Simulation summary

the (1 1 0) α-cristobalite aluminum orthophosphate surface (10.2-Å-thick slab) was studied in LDA, where its IP equals 8.3 eV.

The (010) surface of CdZn4S2Te3 in Cm (8.3 Å film) was studied in optPBE-vdW, where its IP equals 5.7 eV.

Cs$_4$TlCl$_5$ in I4, no. 79 was studied in MACE-MPA-0 (machine-learned potential), where its enthalpy of formation equals -1.9 eV/atom.

Within PBEsol+DMFT, Ti$_3$SnC in Pm$\bar{3}$m, no. 221 is found to have a largest persistent d-electron local moment in the paramagnet of 0.242 Bohr magnetons, a largest instantaneous d-shell moment m$_{inst}$ of 1.630 Bohr magnetons and a quasi-particle mass in units of the bare band mass of 1.276.